Calculated properties

We ran DFT (PBEsol) on As1 Bi3 O4 Se3 in Amm2, #38 and found that its volume is 18.8 Å³/atom.
When the (010) surface of Hf3Ti2C5 in Immm (4.5 Å film) is calculated with r2SCAN meta-GGA, the surface energy is 1.88 J/m2.
When the (001) surface of TlZnCl3 in C2/m (9.7 Å film) is calculated with r2SCAN+SOC (remark: doubtful: it includes the strain energy of another functional's geometry), the surface energy is 0.07 J/m2.
We ran DFT-LDA on a nickel atom occupying an aluminum lattice site in cubic TiAl3 (1 of 24 replaced) and found that its density of states within about 0.4 eV of the Fermi level is 0.506 states/eV per atom.